Simulation summary

According to LDA+U, TiGeO4 (space group Cmmm) has a calculated bandgap energy of 1.3 eV.